MACE-MPA-0 (machine-learned potential) run on Se (No. 152) (remark: doubtful: it includes the strain energy of another functional's geometry) finished: energy difference ΔE with respect to the C2/m phase = -103.9 meV/atom
PET-OMAD-S (machine-learned potential) run on MgAg2 (P63/mmc) finished: energy difference ΔE with respect to the C2/m phase = 22.15 meV/atom
PET-OMat-S (machine-learned potential) run on NiFe (No. 221) finished: energy difference ΔE with respect to the C2/m phase = 99.55 meV/atom
r2SCAN run on ordered Hf0.5Zr0.5O2 (No. 14) finished: energy difference ΔE with respect to the C2/m phase = 9.41 meV/atom
MACE-MPA-0+D3(BJ) (machine-learned potential) run on rhombohedral double perovskite Ba2BiTaO6 finished: energy difference ΔE with respect to the C2/m phase = 0.31 meV/atom
SevenNet-0 (machine-learned potential) run on y-Y2Si2O7 finished: energy difference ΔE with respect to the C2/m phase = 3.30 meV/atom
PBE run on ordered Mg0.75Zn0.25O (No. 123) finished: energy difference ΔE with respect to the C2/m phase = 2.51 meV/atom
SevenNet-l3i5 (machine-learned potential) run on cubic double perovskite BaBiO3 finished: energy difference ΔE with respect to the C2/m phase = 19.37 meV/atom